When Ba2Ca2BiPO (space group I4mm) is calculated with r²SCAN+rVV10, the rms displacement along one axis at 0 K (Ba) is 0.042 Å, the rms displacement along one axis at 0 K (Ca) is 0.051 Å, the rms displacement along one axis at 0 K (Bi) is 0.034 Å, the rms displacement along one axis at 0 K (P) is 0.057 Å and the rms displacement along one axis at 0 K (O) is 0.063 Å.
When CuP4Se4I (space group Cmce) (at 300 K) is calculated with r²SCAN+rVV10, the median free path (heat carriers) is 11 nm, the median speed (heat carriers) is 1.3 km/s and the median lifetime (heat carriers) is 9.5 ps.
We ran r²SCAN and r²SCAN+rVV10 on CuGaI4 (space group I-4) and found that its electronic permittivity is 4.87, its ionic permittivity is 1.31, its refractive index is 2.21, its birefringence is 0.105, its reflectance below the gap is 0.141 and its electronic polarisability is 28.4 Å³ per formula unit.
We ran DFT-r2SCAN on orthorhombic O6TeY2 (space group P212121) (remark: signs depend on the cell's orientation) and found that its ions' part of the Pockels coefficient (r63) is 0.55 pm/V, its ions' part of the Pockels coefficient (r52) is 0.42 pm/V and its ions' part of the Pockels coefficient (r41) is 0.19 pm/V.